Relaxed structures from a DFT study of the aqueous equilibrium [Cu(C2H8N2)2(H2O)]²⁺ + C2H8N2 ⇌ [Cu(C2H8N2)3]²⁺ + H2O; ligand, in any protonation state: ethylenediamine

They can include metastable forms and fragments. Learned potentials proposed many of the starting structures.

A dissolved species (6 C, 1 Cu, 24 H and 6 N atoms, charge +2, doublet), relaxed in B3LYP-D4 in a continuum of water:
37
pbc="F F F"
Cu 0.023 -0.036 -0.048
N -1.973 0.258 0.469
C -2.538 -0.925 1.15
C -1.564 -1.462 2.192
N -0.295 -1.84 1.558
H -2.514 0.48 -0.37
H -2.047 1.078 1.076
H -2.728 -1.697 0.388
H -3.502 -0.686 1.626
H -2.047 -2.297 2.731
H -1.356 -0.676 2.936
H -0.391 -2.73 1.065
H 0.436 -1.971 2.257
N 0.178 2.053 -1.291
C 0.967 2.89 -0.379
C 0.517 2.67 1.061
N 0.686 1.254 1.448
H -0.75 2.454 -1.433
H 0.618 2 -2.21
H 0.9 3.968 -0.611
H 2.027 2.603 -0.478
H -0.55 2.923 1.159
H 1.079 3.336 1.736
H 0.188 1.06 2.32
H 1.672 1.059 1.636
N 1.963 -0.549 -0.608
C 1.919 -1.145 -1.958
C 0.688 -2.033 -2.053
N -0.494 -1.237 -1.667
H 2.315 -1.228 0.072
H 2.6 0.25 -0.581
H 1.846 -0.324 -2.688
H 2.83 -1.72 -2.185
H 0.775 -2.873 -1.347
H 0.59 -2.451 -3.067
H -0.771 -0.616 -2.432
H -1.296 -1.841 -1.477

A dissolved species (6 C, 1 Cu, 24 H and 6 N atoms, charge +2, doublet), relaxed in B3LYP-D4 in a continuum of water:
37
pbc="F F F"
Cu 0.028 -0.007 0.076
N -0.747 0 2.007
C 0.291 -0.503 2.929
C 1.634 0.065 2.498
N 1.839 -0.251 1.07
H -1.607 -0.545 2.09
H -0.99 0.967 2.237
H 0.076 -0.239 3.976
H 0.307 -1.601 2.852
H 2.444 -0.333 3.129
H 1.629 1.161 2.605
H 2.122 -1.227 0.958
H 2.588 0.319 0.673
N -1.881 0.105 -0.758
C -2.567 -1.203 -0.731
C -1.617 -2.317 -1.159
N -0.456 -2.369 -0.262
H -2.426 0.805 -0.251
H -1.811 0.445 -1.72
H -3.457 -1.199 -1.381
H -2.91 -1.385 0.299
H -1.254 -2.114 -2.18
H -2.18 -3.267 -1.198
H 0.29 -2.935 -0.665
H -0.708 -2.806 0.626
N 0.307 2.401 -0.15
C 0.647 2.537 -1.571
C 1.601 1.425 -1.994
N 0.987 0.1 -1.773
H -0.5 2.979 0.089
H 1.08 2.721 0.436
H -0.284 2.46 -2.157
H 1.106 3.511 -1.818
H 1.888 1.559 -3.05
H 2.521 1.478 -1.392
H 0.313 -0.103 -2.515
H 1.695 -0.636 -1.828

A dissolved species (6 C, 1 Cu, 24 H and 6 N atoms, charge +2, doublet), relaxed in B3LYP-D4 in a continuum of water:
37
pbc="F F F"
Cu -0.047 -0.007 0.024
N 1.65 -1.203 -0.131
C 2.744 -0.713 0.733
C 2.212 -0.327 2.108
N 1.2 0.73 1.984
H 1.401 -2.16 0.133
H 1.959 -1.252 -1.104
H 3.537 -1.472 0.837
H 3.191 0.168 0.246
H 3.064 -0.04 2.75
H 1.737 -1.205 2.574
H 1.644 1.632 1.803
H 0.672 0.832 2.851
N -1.727 1.158 0.425
C -2.497 0.506 1.504
C -2.486 -0.995 1.263
N -1.084 -1.439 1.128
H -2.289 1.221 -0.428
H -1.479 2.116 0.681
H -3.53 0.883 1.559
H -2.002 0.736 2.459
H -3.007 -1.228 0.322
H -3.008 -1.523 2.078
H -0.642 -1.52 2.047
H -1.034 -2.365 0.698
N 0.787 1.442 -1.217
C 0.704 1.055 -2.641
C -0.671 0.48 -2.963
N -0.935 -0.703 -2.136
H 0.292 2.324 -1.067
H 1.759 1.617 -0.953
H 1.478 0.295 -2.831
H 0.914 1.914 -3.298
H -0.724 0.274 -4.047
H -1.443 1.235 -2.739
H -1.923 -0.957 -2.166
H -0.415 -1.509 -2.487

A dissolved species (6 C, 1 Cu, 24 H and 6 N atoms, charge +2, doublet), relaxed in B3LYP-D4 in a continuum of water:
37
pbc="F F F"
Cu -0.019 0.011 -0.072
N -1.858 1.244 0.953
C -1.226 1.784 2.163
C 0.193 2.251 1.856
N 1.012 1.128 1.355
H -2.69 0.702 1.186
H -2.164 2.001 0.339
H -1.788 2.625 2.608
H -1.189 0.983 2.919
H 0.643 2.701 2.756
H 0.168 3.027 1.075
H 1.882 1.475 0.947
H 1.286 0.521 2.131
N -0.338 -1.596 1.215
C 0.522 -2.745 0.867
C 1.949 -2.282 0.594
N 1.97 -1.323 -0.517
H -1.324 -1.864 1.182
H -0.159 -1.302 2.177
H 0.106 -3.219 -0.036
H 0.52 -3.501 1.67
H 2.346 -1.779 1.491
H 2.582 -3.17 0.414
H 1.882 -1.808 -1.412
H 2.855 -0.816 -0.546
N -1.152 -0.884 -1.572
C -1.364 0.107 -2.647
C -0.075 0.89 -2.841
N 0.336 1.446 -1.536
H -0.636 -1.693 -1.927
H -2.042 -1.239 -1.219
H -1.675 -0.37 -3.59
H -2.17 0.785 -2.328
H 0.724 0.217 -3.188
H -0.209 1.676 -3.6
H 1.314 1.739 -1.554
H -0.214 2.279 -1.312

A dissolved species with 12 outer waters (6 C, 1 Cu, 48 H, 6 N and 12 O atoms, charge +2, doublet), relaxed in B3LYP-D4 in a continuum of water:
73
pbc="F F F"
Cu 0.046 0.373 -0.487
N -1.959 1.512 0.392
C -1.563 1.813 1.773
C -0.078 2.158 1.845
N 0.738 1.045 1.332
H -2.836 0.992 0.368
H -2.114 2.372 -0.136
H -2.143 2.639 2.221
H -1.751 0.918 2.385
H 0.193 2.404 2.885
H 0.13 3.049 1.233
H 1.72 1.328 1.228
H 0.727 0.271 1.998
N -0.529 -1.47 0.305
C 0.376 -2.555 -0.115
C 1.834 -2.114 -0.02
N 2.076 -0.948 -0.875
H -1.493 -1.692 0.053
H -0.511 -1.393 1.325
H 0.136 -2.819 -1.156
H 0.225 -3.459 0.498
H 2.061 -1.829 1.02
H 2.481 -2.976 -0.267
H 2.126 -1.225 -1.856
H 2.966 -0.505 -0.646
N -0.759 -0.039 -2.334
C -0.713 1.182 -3.157
C 0.614 1.885 -2.906
N 0.76 2.093 -1.453
H -0.219 -0.787 -2.783
H -1.718 -0.388 -2.233
H -0.836 0.961 -4.23
H -1.544 1.836 -2.852
H 1.443 1.245 -3.243
H 0.668 2.832 -3.468
H 1.728 2.298 -1.202
H 0.205 2.896 -1.15
O -2.798 -1.481 3.189
H -1.816 -1.407 3.279
H -3.141 -0.618 3.466
O -0.058 -1.364 3.349
H 0.36 -2.209 3.57
H 0.371 -0.693 3.942
O -3.76 -2.236 0.739
H -3.378 -1.937 1.602
H -3.664 -3.199 0.743
O -3.423 -1.301 -1.829
H -4.311 -1.15 -2.222
H -3.575 -1.58 -0.896
O 5.338 0.107 -0.185
H 5.263 0.002 -1.146
H 5.281 -0.797 0.163
O 3.348 1.677 3.75
H 3.545 2.547 4.129
H 3.443 1.794 2.771
O 0.452 -2.466 -3.897
H 1.103 -2.844 -3.288
H -0.418 -2.812 -3.581
O -2.055 -3.3 -3.1
H -2.052 -4.06 -2.499
H -2.564 -2.595 -2.622
O 1.086 0.582 4.848
H 1.363 0.296 5.732
H 1.897 0.975 4.437
O 3.317 4.235 -0.418
H 2.439 4.618 -0.26
H 3.352 4.104 -1.378
O 3.575 1.879 1.041
H 3.524 2.701 0.503
H 4.185 1.269 0.569
O -5.869 -0.839 -3.069
H -6.435 -1.626 -3.108
H -6.413 -0.173 -2.619
